Calculated properties

Compound, Case, Functional, Remark, Result
pair of neutral Fe and Y atoms in vacuum, "lowest electronic state found, interaction energy divided by the bare nuclear Coulomb repulsion", scalar-relativistic r2SCAN, not checked against measurements, φ(r = 0.6 Å) 0.0380; φ(r = 0.7 Å) 0.0253; φ(r = 0.8 Å) 0.0161; φ(r = 0.9 Å) 0.0103; φ(r = 1 Å) 0.00669; φ(r = 1.1 Å) 0.00432
pair of neutral B and Tl atoms in vacuum, "lowest electronic state found, interaction energy divided by the bare nuclear Coulomb repulsion", scalar-relativistic r2SCAN, not checked against measurements, φ(r = 0.5 Å) 0.0579; φ(r = 0.6 Å) 0.0401; φ(r = 0.7 Å) 0.0274
an isolated pair of neutral K and Xe atoms, "lowest electronic state found, the interaction energy over the bare nuclei's repulsion", scalar-relativistic r2SCAN, not checked against measurements, φ(r = 1.2 Å) 0.00790; φ(r = 1.3 Å) 0.00616; φ(r = 1.4 Å) 0.00488; φ(r = 1.5 Å) 0.00388; φ(r = 1.6 Å) 0.00308; φ(r = 1.8 Å) 0.00193
an isolated pair of neutral Ag and Os atoms, "lowest electronic state found, the interaction energy over the bare nuclei's repulsion", scalar-relativistic r2SCAN, not checked against measurements, φ(r = 0.9 Å) 0.00740; φ(r = 1 Å) 0.00502
pair of neutral Co and Nb atoms in vacuum, "lowest electronic state found, interaction energy divided by the bare nuclear Coulomb repulsion", scalar-relativistic r2SCAN, not checked against measurements, φ(r = 0.6 Å) 0.0370; φ(r = 0.7 Å) 0.0233; φ(r = 0.8 Å) 0.0147
an isolated pair of neutral Al and Kr atoms, "lowest electronic state found, the interaction energy over the bare nuclei's repulsion", scalar-relativistic r2SCAN, not checked against measurements, φ(r = 1.1 Å) 0.0113; φ(r = 1.2 Å) 0.00863; φ(r = 1.3 Å) 0.00652; φ(r = 1.4 Å) 0.00488; φ(r = 1.5 Å) 0.00362; φ(r = 1.6 Å) 0.00269
pair of neutral F and Sc atoms in vacuum, "lowest electronic state found, interaction energy divided by the bare nuclear Coulomb repulsion", scalar-relativistic r2SCAN, not checked against measurements, φ(r = 0.125 Å) 0.437; φ(r = 0.15 Å) 0.384; φ(r = 0.2 Å) 0.297; φ(r = 0.25 Å) 0.232; φ(r = 0.3 Å) 0.185; φ(r = 0.35 Å) 0.152
pair of neutral He and Tc atoms in vacuum, "lowest electronic state found, interaction energy divided by the bare nuclear Coulomb repulsion", scalar-relativistic r2SCAN, not checked against measurements, φ(r = 0.3 Å) 0.188; φ(r = 0.35 Å) 0.155; φ(r = 0.4 Å) 0.127; φ(r = 0.45 Å) 0.104; φ(r = 0.5 Å) 0.0847
an isolated pair of neutral As and Pb atoms, "lowest electronic state found, the interaction energy over the bare nuclei's repulsion", scalar-relativistic r2SCAN, not checked against measurements, φ(r = 0.35 Å) 0.0837; φ(r = 0.4 Å) 0.0661; φ(r = 0.45 Å) 0.0525; φ(r = 0.5 Å) 0.0416; φ(r = 0.6 Å) 0.0267; φ(r = 0.7 Å) 0.0179
an isolated pair of neutral O and Sr atoms, "lowest electronic state found, the interaction energy over the bare nuclei's repulsion", scalar-relativistic r2SCAN, not checked against measurements, φ(r = 0.45 Å) 0.0892; φ(r = 0.5 Å) 0.0738; φ(r = 0.6 Å) 0.0516; φ(r = 0.7 Å) 0.0354; φ(r = 0.8 Å) 0.0234; φ(r = 0.9 Å) 0.0151
an isolated pair of neutral Na and Lu atoms, "lowest electronic state found, the interaction energy over the bare nuclei's repulsion", scalar-relativistic r2SCAN, not checked against measurements, φ(r = 2 Å) 0.000465; φ(r = 2.2 Å) 0.000275; φ(r = 2.4 Å) 0.000155; φ(r = 2.6 Å) 8.51e-05; φ(r = 2.8 Å) 5.44e-06; φ(r = 3 Å) -5.28e-05
pair of neutral Ga and Pt atoms in vacuum, "lowest electronic state found, interaction energy divided by the bare nuclear Coulomb repulsion", scalar-relativistic r2SCAN, "not checked against measurements; lacks spin-orbit coupling, which matters here", φ(r = 1.6 Å) 0.000314; φ(r = 1.8 Å) -3.06e-05; φ(r = 2 Å) -0.000185